DFT results

HSE06 gives BiO4S8Sc7 in I4mm (remark: doubtful) a theoretical smallest direct gap of 0.901 eV.
HSE06 predicts that IrNi5 in P-62m (under 16 GPa) (remark: doubtful: the cells may be in different spin or electronic states, so their differences needn't come from the stated change) has a net magnetic moment of 0.82 μB per atom.
PET-OMat-S (machine-learned potential) predicts that C2HfMoN2Ti2 in C2 (C2 configuration) has a volume of 10.6 Å³ per atom.
MACE-MPA-0 (machine-learned potential) gives silver tetracyanoborate (AgBC4N4) in P-43m (uniaxial strain ∥ [001]: +0.8%) a volume of 18.6 Å³ per atom.
SevenNet-l3i5 (machine-learned potential) gives Bi2CoLa4 in P21/m (remark: doubtful: it relaxed to a cell whose proportions differ from the given one's by over 8%) a shear modulus (Hill average) of 14.25 GPa, a Young's modulus (Hill average) of 37.66 GPa, an energy relative to the I4/mmm structure of 37.47 meV/atom, a Poisson's ratio (Hill average) of 0.321, a longitudinal speed of sound in a polycrystal of 2.722 km/s and a transverse speed of sound in a polycrystal of 1.398 km/s.
mBEEF gives Ca2FePtO6 in R-3 (remark: doubtful: it includes the strain energy of another functional's geometry) a formation energy of -1.94 eV per atom.
HSE06 predicts that CuBSSe in Cc (at 4 GPa) has a volume of 14.9 Å³ per atom.
HSE12 gives Mn3NP in Cmcm (opposite spins on successive (100) layers) a density of states within about 0.4 eV of the Fermi level of 0.147 states/eV per atom, a largest spin moment on one atom of 4.221 μB and an energy relative to the ferromagnetic start of -349.9 meV per Mn atom.
PBEsol gives BaSrZr2O6 in R3m a lowest optical phonon at the zone centre (negative if imaginary) of -142.4 cm⁻¹, a mean electronic relative permittivity of 4.761, a long-wavelength refractive index (mean over directions) of 2.182 and a birefringence (extraordinary less ordinary index) of -0.005.
PBEsol predicts that AgCo2Ti2 in P4/mbm has a density of states within about 0.2 eV of the Fermi level of 0.664 states/eV per atom, a shear modulus (Hill average) of 73.16 GPa, a Young's modulus (Hill average) of 192.3 GPa, an elastic constant C11 of 264.7 GPa, an elastic constant C12 of 145.2 GPa and an elastic constant C13 of 107.3 GPa.
HSE06+D3 gives β-acetonitrile (ethanenitrile) in Cmc21 (under 6 GPa) a theoretical smallest direct gap of 7.618 eV and a hole mass (harmonic mean over directions) of 1.199 m_e.
As measured, BiFeO3 (perovskite) has a saturation moment per atom of 0.01 μB (in a saturating field, 5 K, weak ferromagnetism of canted antiferromagnet, epitaxial film, SQUID magnetometry). optB88-vdW gives super-tetragonal bismuth iron oxide (+3% [100] uniaxial strain, lateral dimensions fixed) a net magnetic moment of 0.00 μB per atom.
r2SCAN gives F6IrY in R-3 (remark: doubtful: it relaxed to a cell whose proportions differ from the given one's by over 8%) a formation energy of -2.95 eV per atom.
PBEsol predicts that Ni2GeSi in P4/nmm (+1.5% biaxial strain in the (001) plane) (remark: doubtful) has a density of states within about 0.2 eV of the Fermi level of 0.311 states/eV per atom and an energy relative to the unstrained cell of 4.580 meV/atom.
BEEF-vdW gives La2Co4SiGeN2 in Amm2 (no spin) (remark: doubtful: it includes the strain energy of another functional's geometry) an energy relative to the ferromagnetic start of 13.67 meV per Co atom.
v2-sregTM gives Fe3Pd5 in Cmmm (non-spin-polarized) a density of states within about 0.4 eV of the Fermi level of 2.120 states/eV per atom.
HSE06 gives Al3As3InSb in P3m1 (under biaxial strain of +1% in the (0001) plane) a volume of 26.1 Å³ per atom.
In the lab, CdTe (F-43m) shows a shear modulus of 14.2 GPa and a Young's modulus of 38 GPa (polycrystal, 298 K). In the lab, CdTe (zincblende, F-43m) shows a hole mass of 0.66 m_e. PBEsol gives hexagonal cadmium(II) telluride a hole mass (harmonic mean over directions) of 0.167 m_e, a shear modulus (Hill average) of 13.80 GPa, a Young's modulus (Hill average) of 37.31 GPa, an elastic constant C11 of 61.14 GPa and an elastic constant C12 of 35.10 GPa.
rMS-RPBEl gives CaIn2Ir2 in P21/m a formation energy of -0.19 eV per atom.
PBEsol predicts that Al3Co4Ge in Pmmm (-3% [001] uniaxial strain, lateral dimensions fixed) has a theoretical band gap of 0.00 eV.
r2SCAN predicts that Co2Lu3Zn in P4/mmm has a volume of 18.7 Å³ per atom.
PBEsol gives Au3SSe3V in R3m a bulk modulus of 38 GPa.
r²SCAN+SOC gives LiYRhSb in F-43m a mean electron effective mass of 0.38 electron masses.
GAM gives Al2Hg2Y in I4/mmm a formation energy of 0.35 eV per atom.